Calculated properties

When CaPbPBr [Pmm2, No. 25] is calculated with r2SCAN meta-GGA, the crystallographic density Dx is 3.834 g/cm^3, the mean nearest-neighbour distance is 2.738 Å, the lattice constant a is 4.117 Å, the b is 4.663 Å, the c lattice constant is 8.080 Å and the average Ca-site bond length (4 nearest neighbors) is 2.804 Å.

We ran PBE+D3(BJ) on WSnS3Se [P3m1, No. 156] and found that its crystallographic density Dx is 6.566 g/cm^3, its mean nearest-neighbour distance is 2.524 Å, its lattice constant a is 3.398 Å, its c lattice constant is 12.08 Å and its average Sn-site bond length (6 nearest neighbors) is 2.557 Å.

We ran vdW-DF on NaReO4 (sodium perrhenate) [I4_1/amd, No. 141] and found that its E_form is -2.1 eV atom⁻¹. Measurements on NaReO4 (I41/a) find a formation enthalpy of -1042 kJ/mol (298.15 K).

When Nb2TiMoO8 [Pmmm, No. 47] is calculated with PET-OMat-S (machine-learned potential) (remark: doubtful: it relaxed to a cell whose proportions differ from the given one's by over 8%), the volume is 12 Å^3/atom.

When Ga5AlN6 [Cm, No. 8] (-1.2% biaxial strain in the (001) plane) is calculated with DFT (PBE), the longest Al–X distance (X = first-shell neighbor) is 1.913 Å and the out-of-plane strain normal to (001) is 0.551 %.

When GeSiO4 [Cmmm, No. 65] is calculated with DFT (PBE), the Hill-averaged shear modulus GH is 151.2 GPa and the E_VRH is 371.2 GPa.

We ran DFT (PBEsol) on β-cobalt (spins ferromagnetic) and found that its lattice constant a is 3.463 Å, its crystallographic density Dx is 9.425 g/cm^3 and its mean nearest-neighbour distance is 2.449 Å. Experiment gives Co (fcc (β), Fm-3m) a = 3.55 Å (293 K). Experiment gives Co (fcc, Fm-3m) a density of 8.8 g/cm³ (298 K).

We ran PBE+U on MnCrFeO4 [Imma, No. 74] and found that its volume is 11 Å^3/atom.

We ran DFT (PBEsol) on CuAu-ordered InGaP2 [P-4m2, No. 115] and found that its bulk elastic modulus is 75 GPa.

When CdZnSeTe [P3m1, No. 156] (+2.25% biaxial strain in the (11-20) plane, other dimensions held) is calculated with PET-OMAD-S (machine-learned potential), the elastic strain energy is 9.678 meV/atom and the average in-plane stress (σxx + σyy)/2 (tensile > 0) is 2.334 GPa.

We ran DFT (PBEsol) on KCuO [I4/mmm, No. 139] and found that its computed minimum direct energy gap is 1.381 eV.

We ran GFN1-xTB (tight binding) on WS2 (tungsten disulfide) [P6_3/mmc, No. 194] (+1.6% biaxial strain in the (0001) plane, other dimensions held) and found that its elastic strain energy is 6.430 meV/atom and its average in-plane stress (σxx + σyy)/2 (tensile > 0) is 3.659 GPa.

We ran DFT (PBEsol) on tetragonal red lead (-1% uniaxial strain along [100]) and found that its directionally averaged hole effective mass (harmonic mean) is 1.084 m₀, its elastic strain energy is -0.001 meV/atom and its longitudinal stress in uniaxial tension (+) or compression (−) is 0.024 GPa.

We ran optB88-vdW on NbZrTi2O8 [P-4m2] (remark: doubtful) and found that its electronic DOS in a window of about ±0.4 eV centered on the Fermi energy is 0.345 states/eV per atom and its spin polarization P close to the Fermi level is 60.79 %.

When Hg4STe3 [Pmm2, No. 25] is calculated with DFT (PBEsol), the lattice constant a is 4.504 Å, the b is 9.031 Å, the c lattice constant is 6.321 Å, the crystallographic density Dx is 7.861 g/cm^3 and the mean nearest-neighbour distance is 2.690 Å.

We ran PBE+D3(BJ) on W3MoSe6Te2 [Pm] (-2.4% biaxial strain in the (001) plane, other dimensions held) (remark: doubtful) and found that its directionally averaged hole effective mass (harmonic mean) is 0.596 m₀.

We ran DFT (PBE) on KOs2S6 [Fd-3m, No. 227] (at 4 GPa) and found that its volume is 22 Å^3/atom.

When Co3Ni5Si8 [Pm, No. 6] is calculated with SevenNet-l3i5 (machine-learned potential), the volume is 12 Å^3/atom.

When AlNbO4 [P-4m2] (at 5 GPa) is calculated with MS2 (remark: doubtful), the directionally averaged hole effective mass (harmonic mean) is 1.061 m₀.

When AuB3O6 [C2, No. 5] (on the lattice of LaB3O6) is calculated with DFT (PBE), the computed band-gap energy is 0.0 eV.

We ran DFT (PBEsol) on Hf3TiN4 [Pm-3m] (+1% biaxial strain in the (111) plane) and found that its electronic DOS in a window of about ±0.2 eV centered on the Fermi energy is 0.368 states/eV per atom, its elastic strain energy is 3.033 meV/atom and its average in-plane stress (σxx + σyy)/2 (tensile > 0) is 4.703 GPa.

When BaCaTi2O6 [Fm-3m, No. 225] (-1.5% biaxial strain in the (111) plane) is calculated with PBE0, the computed band-gap energy is 4.0 eV.

We ran DFT (PBEsol) on Ni2PAs [C2/m, No. 12] and found that its lattice constant a is 11.48 Å, its b is 3.490 Å, its c lattice constant is 6.058 Å, its crystallographic density Dx is 7.139 g/cm^3, its mean nearest-neighbour distance is 2.290 Å and its β (conventional cell) is 121.1 °.

When PtSi5C5Sn [P3m1] is calculated with DFT (PBEsol), the lattice constant a is 3.164 Å, the c lattice constant is 17.03 Å, the crystallographic density Dx is 5.786 g/cm^3, the mean nearest-neighbour distance is 1.932 Å, the minimum first-shell distance around C is 1.840 Å and the longest C–X distance (X = first-shell neighbor) is 2.169 Å.